Simulation summary

According to r²SCAN, BaCsGe4Rh4 [P4/mmm, tetragonal] has a heat of formation of -0.66 eV/atom. At the GGA-PBE level, BRh [P6_3/mmc, hexagonal] shows a heat of formation of -0.39 eV/atom. At the r²SCAN level, Rb8Sb2O9 [P-1] shows a heat of formation of -1.59 eV/atom. At the r²SCAN level, ClLaTe [Pnma, orthorhombic] shows a heat of formation of -2.32 eV/atom. At the r²SCAN level, BeF4Pd [C2/c, monoclinic] shows a heat of formation of -2.38 eV/atom. At the r2SCAN+rVV10 level, Ag2O4TiZn [C2/m, monoclinic] shows a heat of formation of -1.75 eV/atom. According to r2SCAN+rVV10, RbSiN2H [Pca21] has a heat of formation of -0.81 eV/atom. At the r²SCAN level, Heusler NbNi2Sn shows a heat of formation of -0.20 eV/atom. At the r²SCAN level, Fe2AlSi3 [P4/nmm] shows a heat of formation of -0.23 eV/atom. According to r²SCAN, AuTa2 [Cmme, orthorhombic] has a heat of formation of -0.05 eV/atom. At the r²SCAN level, AlF6LiZn [P312, trigonal] shows a heat of formation of -3.27 eV/atom. According to r2SCAN+rVV10, TlInO2Cl2 [P21/m] has a heat of formation of -1.30 eV/atom. According to r²SCAN, BPd6 [C2/c, monoclinic] has a heat of formation of -0.20 eV/atom. At the r2SCAN+rVV10 level, Cl3MgTl [Cmcm, orthorhombic] (no spin) shows a heat of formation of -1.84 eV/atom. At the r2SCAN+rVV10 level, Cs2Cu4O3 [C2/m, monoclinic] shows a heat of formation of -0.88 eV/atom. At the r²SCAN level, AcRuSi3 [I4mm, tetragonal] shows a heat of formation of -0.64 eV/atom. According to r2SCAN+U, double perovskite Ba2MoNiO6 [Fm-3m, cubic] has a heat of formation of -2.49 eV/atom. At the r²SCAN level, CN4Si2 [Aea2, orthorhombic] shows a heat of formation of -0.77 eV/atom. According to r2SCAN+rVV10, W2MoSe6 [Cmcm] has a heat of formation of -0.66 eV/atom. According to r²SCAN, Cu2Mg3Sb3 [Imm2, orthorhombic] has a heat of formation of -0.34 eV/atom. According to r2SCAN+rVV10, BiSF [R-3m] has a heat of formation of -1.36 eV/atom. According to GGA-PBE, Pa3Sc [Pm-3m, cubic] has a heat of formation of 0.10 eV/atom. At the r²SCAN level, N2Se3Sm4 [C2/m, monoclinic] shows a heat of formation of -2.06 eV/atom. At the r2SCAN+rVV10 level, AgCLa [C2/m, monoclinic] shows a heat of formation of -0.17 eV/atom.